Simulation summary

Formula  Method  Remark  Result
surface reaction cyclo[BBB](ads) → BBB(ads) on Ru(0001)  r²SCAN+rVV10//rev-vdW-DF2  the same calculation in rev-vdW-DF2 missed its lab check  activation barrier from the adsorbed reactant 0.14 eV
COOH* → COH* + O* on Co(0001)  rev-vdW-DF2  this method missed its lab check  activation barrier from the adsorbed reactant 0.88 eV
Al(CH₃)₂Br_ad → Al(CH₃)₂_ad + Br_ad on Al-terminated γ-TiAl (110)  optB88-vdW//rev-vdW-DF2  the same calculation in rev-vdW-DF2 missed its lab check; the top lies below the separated reactants or products  activation barrier from the adsorbed reactant 0.10 eV; energy of the transition state relative to the gas-phase reactant -1.22 eV
MoBr₂* → MoBr* + Br* on Mo(110)  optB88-vdW//rev-vdW-DF2  the same calculation in rev-vdW-DF2 missed its lab check; the barrier may be too low, as DFT didn't follow the whole path  activation barrier from the adsorbed reactant 0.29 eV
CH₃* → CH₂* + H* step on the Si-terminated PtSi(011) slab (axes b < a < c)  r²SCAN+rVV10//rev-vdW-DF2  the same calculation in rev-vdW-DF2 missed its lab check  activation barrier from the adsorbed reactant 2.00 eV
MoO(OH)_ads → MoO₂_ads + H_ads on silicon-terminated tetragonal MoSi₂(112)  optB88-vdW//rev-vdW-DF2  the same calculation in rev-vdW-DF2 missed its lab check  activation barrier from the adsorbed reactant 0.90 eV
the reaction SiCl* → Cl* + Si* on Si-terminated Mo3Si(110)  RPBE//rev-vdW-DF2  -  activation barrier from the adsorbed reactant 0.39 eV
SiClF₂(a) → SiF₂(a) + Cl(a) on CoSi₂(110)-Co/Si  rev-vdW-DF2  this method missed its lab check; the saddle has no imaginary mode on a rigid slab  activation barrier from the adsorbed reactant 0.16 eV
the reaction SiClF3* → SiClF2* + F* on Si-terminated C54-TiSi2(111)  optB88-vdW//rev-vdW-DF2  the same calculation in rev-vdW-DF2 missed its lab check; DFT didn't follow the whole path  activation barrier from the adsorbed reactant 0.80 eV; energy of the transition state relative to the gas-phase reactant 0.46 eV
NH₂N* → NH₂* + N* on Cu(111)  RPBE//rev-vdW-DF2  -  activation barrier from the adsorbed reactant 1.38 eV
elementary step SiH₂Cl* + * → SiHCl* + H* on NiSi₂(111) with Si termination  optB88-vdW//rev-vdW-DF2  the same calculation in rev-vdW-DF2 missed its lab check  activation barrier from the adsorbed reactant 0.80 eV
reaction W(N(CH3)2)* → W(CH3NCH2)* + H* on Si-terminated tetragonal WSi2(112)  optB88-vdW//rev-vdW-DF2  the same calculation in rev-vdW-DF2 missed its lab check; the barrier may be too low, as DFT didn't follow the whole path  activation barrier from the adsorbed reactant 0.98 eV